{"formula": "CaF6InNa", "sg": "P3", "xc": "SevenNet-l3i5 (machine-learned potential)", "mean atomic volume [Å³/atom]": 12.1}
{"formula": "As2K2Pt", "sg": "Cmcm", "case": "(100) surface, 6.3 Å film", "xc": "PBEsol", "VBM depth below vacuum [eV]": 1.38}
{"formula": "CaTiGe2O7", "sg": "C2", "case": "P substituting for O (site 2 of 4), 1 in 21", "xc": "PBEsol", "substitutional energy [eV]": 5.72}
{"formula": "CuLa6Se5", "sg": "C2/m", "case": "(010) surface, 19.1 Å film", "xc": "PET-OMat-S (machine-learned potential)", "surface energy γ [J m⁻²]": 0.77}
{"formula": "PdAl", "sg": "P213", "case": "Au substituting for Pd, 1 in 16", "xc": "AM05", "mean density of states in a window of roughly ±0.4 eV centred on E_F [states/eV per atom]": 0.223}
{"formula": "AlCsTe2", "sg": "C2/c", "xc": "HSE06", "calculated electronic band gap [eV]": 2.82}
{"formula": "AgGa2S3I", "sg": "Cm", "case": "P substituting for S (next to 2 Ag and 2 Ga), 1 in 15", "xc": "HSE06", "calculated largest eigenvalue gap in the neighborhood of the Fermi level [eV]": 1.031, "calculated energy gap between occupied and unoccupied states [eV]": 1.031, "M_tot per cell [μ_B]": 1, "largest atomic spin magnetic moment [μ_B]": 0.359}
{"formula": "Ag4Cu", "sg": "Pmmm", "xc": "r²SCAN", "heat of formation [eV/atom]": 0.07}